compound & space group & case & method & index of refraction at λ = 2000 nm (HSE06) & birefringence at 2000 nm from the HSE06 band structure \\
\hline
germanium(II) selenide & Cmc2$_1$, orthorhombic & wavelength: 2000 & HSE06 hybrid DFT & 4.59 & 0.882 \\